Simulation summary

dissociative ionization of gaseous AsO(OH)2 into As(OH)2 + O⁺ + 2 e⁻ by electron impact | r²SCAN-D4//ωB97X-D3(BJ) (remark: not checked against measurements) | thermochemical threshold energy at 0 K 17.49 eV
bare TiN(100) surface, WOCl4 adsorbed, supercell area of 1.16 nm² | transition-state theory on r²SCAN+rVV10 (remark: not checked against measurements) | Arrhenius activation energy of molecular desorption (250 °C) 4.99 eV | log10 of the prefactor of molecular desorption in s⁻¹ (250 °C) 18.6 | log10 of the rate constant of molecular desorption in s⁻¹ (150 °C) -40.9 | log10 of the rate constant of molecular desorption in s⁻¹ (250 °C) -29.5 | log10 of the rate constant of molecular desorption in s⁻¹ (350 °C) -21.8 | log10 of the rate constant of molecular desorption in s⁻¹ (450 °C) -16.2
the aqueous equilibrium HCO3⁻ ⇌ CO3²⁻ + H⁺, ligand, in any protonation state: carbonate | r²SCAN-D4/SMD//B3LYP-D4 with 12 explicit outer waters (remark: the method's mean absolute error on like measurements is 2.0 log units) | pKa at 25 °C 9.3
LuB12 (Fm-3m), r2SCAN structure | LAK + Boltzmann transport with a constant mean free path (remark: not checked against measurements) | transverse orbital magnetoresistance Δρ/ρ (averaged over three axes, with field times mean free path at 100 T nm) 0.32 % | transverse orbital magnetoresistance Δρ/ρ (averaged over three axes, with field times mean free path at 1000 T nm) 14 % | longitudinal orbital magnetoresistance Δρ/ρ (averaged over three axes, with field times mean free path at 100 T nm) 0.15 % | longitudinal orbital magnetoresistance Δρ/ρ (averaged over three axes, with field times mean free path at 1000 T nm) 5.3 %
SiH2Cl2 adsorbed on fluorinated anatase TiO2(101), with 5.2 terminal F and 5.2 bridging F per nm², associative (non-dissociative) adsorption at 0.86 nm⁻² | rev-vdW-DF2//r²SCAN+rVV10 (remark: not checked against measurements) | adsorption energy (negative if bound) -0.27 eV
a-Si3N4 with 4.3 NH2/nm² and 4.3 NH/nm², reaction N-H* + HfCpCl3 → N-Hf(C5H5)Cl2* + HCl (HfCpCl3 = trichloro(cyclopentadienyl)hafnium), supercell area of 1.16 nm² | rev-vdW-DF2//r²SCAN+rVV10 (remark: not checked against measurements; its edge-sharing tetrahedra may be unusually reactive; one patch of a glass that a learned potential made; the adsorbed by-product has given its proton to another atom; the slab has a lower form) | reaction energy (from the separated reactants to the adsorbed products) -0.74 eV | desorption energy of the gaseous product 0.60 eV
reaction Al(N(CH3)2)2(Cp)* → Al(N(CH3)2)(Cp)* + N(CH3)2* on Al-terminated θ-CuAl2(001) | RPBE//rev-vdW-DF2 | activation barrier from the adsorbed reactant 0.60 eV | energy of the transition state relative to the gas-phase reactant -0.40 eV
amorphous In-Ga-Zn oxide (In:Ga:Zn = 3:1:1), O atom (bonded to 4 In at 2.20 to 2.26 Å), defect-free, quenched sample 1 | LAK on r²SCAN geometries (remark: such values missed their lab check; a learned potential made the glass) | quadrupole coupling C_Q of ¹⁷O 2.21 MHz
gaseous WF3⁻, triplet, anion of: tungsten trifluoride | ωB97M-V//ωB97X-D3(BJ) | electronic energy of the quintet relative to the triplet 0.50 eV
monoclinic IGZO (P2/m), defect pair of a fluorine interstitial and zinc-site lithium (F_i–Li_Zn), chemically ordered cations, lowest-energy relaxed structure in each charge state | DD-r²SCAN (remark: the pair may not be bound; not checked against measurements) | lowest principal value of the elastic dipole (positive if it expands the crystal) (charge -2, Fermi level at the valence band top) -1.4 eV | middle principal value of the elastic dipole (positive if it expands the crystal) (charge -2, Fermi level at the valence band top) 10.2 eV | highest principal value of the elastic dipole (positive if it expands the crystal) (charge -2, Fermi level at the valence band top) 15.0 eV
the gas-phase dissociative ionization e⁻ + BBr3(NCMe) → BBr2(NCMe)⁺ + Br + 2 e⁻, NCMe: acetonitrile | B2GP-PLYP-D3(BJ)//ωB97X-D3(BJ) (remark: not checked against measurements) | thermochemical threshold energy at 0 K 9.24 eV
CH2N_ad → HCN_ad + H_ad on TiSi2(021) (C49 phase, Si termination, axes b > c > a) | harmonic transition-state theory on rev-vdW-DF2 (remark: this method missed its lab check on barriers) | log10 of the forward rate constant in s⁻¹ (200 °C) 5.4 | log10 of the forward rate constant in s⁻¹ (300 °C) 6.7 | log10 of the forward rate constant in s⁻¹ (400 °C) 7.7 | log10 of the backward rate constant in s⁻¹ (300 °C, per site at unit coverages) 7.5
cubic cobalt disilicide (Fm-3m), vacancy-assisted ruthenium migration, on the Co sublattice, in a pair with one Co vacancy | r2SCAN (remark: not checked against measurements; an upper bound; activation energies built on it missed their lab check) | migration barrier (in all three dimensions) 2.32 eV | top of the highest hop in which the guest moves (above the lowest guest-vacancy pair) 2.29 eV
gas-phase reaction HfI4 + Si(NH2)(OSiH3)3 → Hf(NHSi(OSiH3)3)I3 + HI, second reactant: a molecular model of an amino group on oxide; surface modeled: silicon oxynitride | transition-state theory with Eckart tunneling on PW6B95-D3(BJ)//ωB97X-D3(BJ) (remark: not checked against measurements; the pair has a much lower bound form, so the molecule may stay on the site instead; another of the model's groups binds in the highest saddle, which may lie too low) | log10 of the rate constant in cm³ molecule⁻¹ s⁻¹ (100 °C, high-pressure limit) -18.1 | log10 of the rate constant in cm³ molecule⁻¹ s⁻¹ (200 °C, high-pressure limit) -17.9 | log10 of the rate constant in cm³ molecule⁻¹ s⁻¹ (300 °C, high-pressure limit) -17.8 | log10 of the rate constant in cm³ molecule⁻¹ s⁻¹ (400 °C, high-pressure limit) -17.6
In-Ga-O in the amorphous phase (In:Ga at. ratio 1:1), O atom (bonded to 4 In at 2.11 to 2.47 Å), quenched, defect-free, sample ID 1 | r2SCAN (remark: such values missed their lab check; a learned potential made the glass) | quadrupole coupling C_Q of ¹⁷O -1.32 MHz | field-gradient asymmetry η 0.85
Mg-doped m-ZrO2 (P21/c), 3.12 cat% Mg, with 1.56% compensating O vacancies, epitaxially strained to the (001) plane of the polar phase at -3% biaxial strain, in its own lowest-energy orientation, single Zr31MgO63 SQS | PBEsol (remark: not checked against measurements) | shortest edge of the pseudocubic cell 4.897 Å | middle edge of the pseudocubic cell 5.090 Å | longest edge of the pseudocubic cell 5.424 Å